Calculated properties

r²SCAN predicts that MnAu2(101) surface (I4/mmm, tetragonal) (outermost layer half a plane of Au, subsurface Au and, on the other side, outermost layer half a plane of Au, subsurface Mn) has an average surface energy of 1.40 J/m2 and an average isotropic surface stress (positive = tensile) of 0.9 N/m.